| crystal | symmetry | case | theory | remark | result |
|---|---|---|---|---|---|
| ZrNb2N | #129 | (111) surface | DFT-r2SCAN | - | E_surf 2.17 J m-2 |
| ZrSnO4 | Cmmm | interstitial Cl | r2SCAN, against HSE06's band edges | - | defect donor level below the conduction band edge 1.62 eV; acceptor ionization energy ΔE_A from the valence band edge 2.28 eV; deepest defect level measured from the nearest band edge 1.62 eV |
| YNiGa | Pnma | - | DFT-r2SCAN | - | shear modulus μ 31 GPa; Young's modulus of elasticity 83 GPa |
| YPd8 | I4/mmm | - | DFT-r2SCAN | - | average volume per atom 15.9 Å³/atom |
| enargite-type Cu3PSe4 | - | - | DFT-r2SCAN | - | ρ 5.47 g/cm3; ΔE vs. competing phases -18 meV atom⁻¹; cohesive energy of the solid 3.35 eV per atom |
| Ag6SnF12 | #148 | - | r2SCAN+rVV10 | the magnetic order is undecided | magnetization M 0.11 Bohr magnetons per atom |
| Sr2Zr3O8 | #12 | - | DFT-HSE06 | - | calculated smallest direct gap 5.70 eV; calculated band gap with SOC 5.51 eV |
| Ni2GeO4 | #227 | start: r²SCAN | spin-polarised G0W0@r2SCAN | - | lowest empty d level relative to the conduction band minimum (G0W0 on top of r²SCAN) 0.86 eV |
| Sr12Mn6O23 | #2 | - | r2SCAN+U+rVV10 | - | shear modulus μ 79 GPa; Young's modulus of elasticity 197 GPa |
| Na3Cu2H6 | #139 | - | DFT-r2SCAN | - | average volume per atom 10.2 Å³/atom |
| P4S5 | P21/m | (10-2) surface | r2SCAN+rVV10 | - | E_surf 0.19 J m-2 |
| Zr4Pt2O | #227 | - | DFT-r2SCAN | - | elongation of the Wulff shape 1; flatness of the minimum-surface-energy crystal shape 1; Wulff-averaged surface energy 1.912 J m-2; energy of formation of a 5 nm nanocrystal -1.282 eV per atom; sphericity of the equilibrium crystal shape 0.99 |
| alpha-BiNbO4 | - | (010) surface | r2SCAN+rVV10 | - | E_surf 0.88 J m-2 |
| Ta8Os | #148 | - | DFT-r2SCAN | - | formation enthalpy -0.16 eV per atom |
| Zn15OsO16 | #1 | - | DFT-r2SCAN | - | formation enthalpy -1.45 eV per atom |
| Al2AsP | P-4m2 | - | DFT-r2SCAN | - | E_form of the lowest-energy stoichiometric antisite pair 4.98 eV |
| Zr4GaN2 | Cmcm | (130) surface | DFT-r2SCAN | - | r2SCAN energy change on adsorption of H2 without dissociation -0.39 eV |
| BaIr2 | #191 | - | DFT-r2SCAN | - | magnetization M 0.00 Bohr magnetons per atom |
| YNi2 | #227 | - | DFT-r2SCAN | - | bulk modulus B_0 129 GPa |
| Cs2PbBr6 | Fm-3m | - | DFT-HSE06 | - | calculated smallest direct gap 1.12 eV |
| Y2SiSe | #166 | - | r2SCAN+rVV10 | - | formation enthalpy -1.53 eV per atom |
| AgHg2GaS4 | I-42m | - | an optimally tuned hybrid with spin-orbit coupling | - | calculated electronic band gap 1.34 eV |
| Co13Pt3 | #187 | - | DFT-r2SCAN | - | magnetization M 1.60 Bohr magnetons per atom |
| wolframite InTaO4 | P2/c | - | DFT-HSE06 | - | calculated smallest direct gap 5.53 eV; ρ 8.25 g/cm3; ΔE vs. competing phases -54 meV atom⁻¹ |